First-principles data

Within EAM (force field), CoCu3Al5 [P2/m] (at 6 GPa) is found to have a V/N of 15.8 Å3/atom.
A sheet of molybdenum ditelluride (strained +0.5% along both in-plane axes) was studied in PBEsol, where its lowest zone-center optical phonon frequency (negative if imaginary) equals 117.8 cm^-1.
hexagonal MoSeTe [P63mc, #186] (under biaxial strain of -0.5% in the (0001) plane) was studied in B3PW91, where its computed minimum direct band gap equals 2.308 eV.
Within PBE, cubic STO [Pm-3m, #221] (remark: doubtful) is found to have an orientationally averaged effective hole mass (harmonic average) of 1.181 m₀.